At the HSE06 on r2SCAN geometries level, an O atom (bonded to 2 In, 1 Ga and 1 Zn; 2.66 Å from the defect) at an O vacancy (charge 0; the missing O was bonded to 1 In, 1 Ga and 2 Zn; nearest metals In at 1.9 Å, Zn at 2.0 Å, Zn at 2.2 Å, Ga at 2.3 Å and Zn at 3.6 Å) in amorphous InGaZnO4 of low density (5.53 g/cm³) (remark: such values missed their lab check; a learned potential made the glass) shows a ¹⁷O quadrupole coupling constant (C_Q) of 3.97 MHz. At the HSE06 ΔSCF on r2SCAN+rVV10 geometries level, an N atom (in a molecule with no bond to the surface; bonded to 2 C and Si; accepting an H bond from O; one of 2 alike) of intact adsorbed SiH(NMe2)3 on amorphous SiO2 with 4.1 OH per nm² (coverage 0.69 per nm²) (remark: not checked against measurements; one small patch, and a learned potential made the glass; the surface is metastable, as it has a lower form) shows a ΔBE(N 1s) vs. N bonded to 2 C and Si in SiH(NMe2)3(g) of 0.61 eV.